Within DFT (r2SCAN), Y₃Ir₂In (#123) is found to have a d_NN(Y–Ir) of 2.93 angstrom and a d_NN(Y–In) of 3.37 angstrom.
V2CAs2 (R-3m) was studied in r2SCAN+rVV10, where its d_NN(V–C) equals 2.03 angstrom and its d_NN(V–As) equals 2.59 angstrom.
Within r2SCAN+U, RaMnF₅ (#19) is found to have a d_NN(Mn–F) of 1.84 angstrom and a d_NN(Ra–F) of 2.71 angstrom.
Within DFT (r2SCAN), RbEr(SO₄)₂ (#147) is found to have a d_NN(S–O) of 1.45 angstrom, a d_NN(Er–O) of 2.21 angstrom and a d_NN(Rb–O) of 3.12 angstrom.
Fe₃IrPd₁₂ (#123) was studied in DFT (r2SCAN), where its d_NN(Fe–Pd) equals 2.72 angstrom, its d_NN(Ir–Pd) equals 2.73 angstrom and its NN Pd–Pd separation equals 2.73 angstrom.
Sr₂Rh₃Sn₄ (#69) was studied in DFT (r2SCAN), where its d_NN(Rh–Sn) equals 2.65 angstrom and its NN Sr–Sr separation equals 3.37 angstrom.
PdPtCuAg (#160) was studied in DFT (r2SCAN), where its d_NN(Pd–Cu) equals 2.62 angstrom, its d_NN(Pt–Cu) equals 2.63 angstrom and its NN Ag–Ag separation equals 2.76 angstrom.
Ti4TaGe3 (I4/mcm) was studied in DFT (r2SCAN), where its NN Ge–Ge separation equals 2.58 angstrom, its NN Ta–Ta separation equals 2.58 angstrom and its d_NN(Ti–Ge) equals 2.64 angstrom.
Within DFT (r2SCAN), KV₃O₆(SeO₃)₂ (#173) is found to have a d_NN(V–O) of 1.65 angstrom, a d_NN(Se–O) of 1.71 angstrom and a d_NN(K–O) of 2.82 angstrom.
Within r2SCAN+U, Ni2CoSbO6 (P1) is found to have a d_NN(Co–O) of 1.87 angstrom, a d_NN(Sb–O) of 1.95 angstrom and a d_NN(Ni–O) of 2.01 angstrom.
Within DFT (r2SCAN), VMnCoSi (#216) is found to have a d_NN(Co–Si) of 2.43 angstrom, a d_NN(Mn–Si) of 2.43 angstrom and a d_NN(V–Mn) of 2.43 angstrom.
BaCu₂F₆ (#11) was studied in DFT (r2SCAN), where its d_NN(Cu–F) equals 1.88 angstrom and its d_NN(Ba–F) equals 2.65 angstrom.